Calculated properties

AsCuSiZr (P4/nmm) | DFT (r2SCAN) | unscreened plasma energy of free electrons 3.32 eV | least unscreened plasma energy over polarisations 2.08 eV | lowest plasmon 18.37 eV | sunlight absorbed by an opaque piece 50 % | daylight through a 10 nm film 23 % | width of hyperbolic range 0.00 eV
strontium hafnium oxide (Pnma) | DFT (r2SCAN) | elastic constant (C44) 94.0 GPa | elastic constant (C55) 101 GPa | elastic constant (C66) 99.6 GPa
C17H20Br2O (P21) | r2SCAN+rVV10 | mean Bader charge (C) 0.05 e | mean Bader charge (H) 0.03 e | mean Bader charge (O) -1.19 e | mean Bader charge (Br) -0.17 e
C18H4N2O4 (P21/c) | r2SCAN+rVV10 | mean Bader charge (C) 0.36 e | mean Bader charge (H) 0.15 e | mean Bader charge (O) -1.15 e | mean Bader charge (N) -1.27 e
Cs2TiF5 (Pmmm) | r2SCAN+U | mean electron effective mass 17.00 electron masses
rhombohedral potassium iodate (R3m) | DFT (r2SCAN) | shear modulus 14.8 GPa | Young's modulus 37.5 GPa | Poisson ratio 0.26 | density 3.98 g/cm³ | hydrostatic bulk modulus 25.1 GPa | universal anisotropy index 0.99 [measured: KIO3 (monoclinic): density 3.93 g/cm³ (305 K)]
Ru₂WZn (Fm3̄m) | DFT (r2SCAN) | shear modulus 128 GPa | Young's modulus 334 GPa | Poisson ratio 0.30 | density 13.4 g/cm³ | hydrostatic bulk modulus 282 GPa | universal anisotropy index 0.11
As₃ClO₁₂Sr₅ (P6₃/m) | DFT (r2SCAN) | quadrupole coupling size (Cl) 5.11 MHz | highest NQR line (Cl) 2.56 MHz
Ni3In4 (C2/m) | DFT (r2SCAN) | interband ε2 (0.5 eV) 87 | interband ε2 (0.75 eV) 35 | interband ε2 (1 eV) 25 | interband ε2 (1.25 eV) 19 | interband ε2 (1.5 eV) 17 | interband ε2 (2 eV) 14
LaNi2Au3 (P6/mmm) | DFT (r2SCAN) | mean Bader basin volume (La) 21.5 Å³ | mean Bader basin volume (Ni) 13.1 Å³ | mean Bader basin volume (Au) 20.3 Å³
BrLu₃O₄ (Cmcm) | DFT (r2SCAN) | field gradient Vzz (Br) -9.60 ×10²¹ V/m² | field gradient's asymmetry (Br) 0.48 | quadrupole coupling size (Br) 71.6 MHz | highest NQR line (Br) 37.1 MHz
Ba2NiRh3Sn4 (P-4m2) | DFT (r2SCAN) | mean Bader charge (Ba) 1.26 e | mean Bader charge (Ni) -0.37 e | mean Bader charge (Rh) -0.95 e | mean Bader charge (Sn) 0.17 e